Computed values

r2SCAN+rVV10 predicts that KIrSi (P4/nmm) has a cell volume per atom of 23.1 A^3/atom. r²SCAN predicts that Ca2Pd3Au3 (Pmmm) has an average interband contribution to Im(ε) in the 800–2500 nm range of 28. r²SCAN predicts that MoMn2P12 (C2/c) has an elastic modulus c44 of 120 GPa, an elastic modulus c55 of 152 GPa, an elastic modulus c66 of 134 GPa, an elastic modulus c15 of 10.4 GPa, an elastic modulus c25 of 10.4 GPa and an elastic modulus c35 of -8.6 GPa. r²SCAN predicts that YMg6Zr (P-6m2) has an absorptive part of the interband relative permittivity at 0.5 eV of 57, an absorptive part of the interband relative permittivity at 0.75 eV of 46, an absorptive part of the interband relative permittivity at 1 eV of 40, an absorptive part of the interband relative permittivity at 1.25 eV of 23, an absorptive part of the interband relative permittivity at 1.5 eV of 21 and an absorptive part of the interband relative permittivity at 2 eV of 19. r2SCAN+rVV10 gives ordered La2Se0.5S2.5 (Immm) an E_f of -2.41 eV/atom. r²SCAN gives Li6GeO4Br2 (F-43m) a hull distance of 26 meV atom⁻¹, a cohesive energy of 4.10 eV/atom and a density of 3.18 g cm⁻³. r²SCAN gives CrPd14Bi (P4/mmm) a net spin moment of 0.18 μB/atom. r²SCAN predicts that Mg5In6Sn (Immm) has a R(450 nm) of 86 %, a R(550 nm) of 86 %, a R(633 nm) of 86 % and a R(650 nm) of 87 %.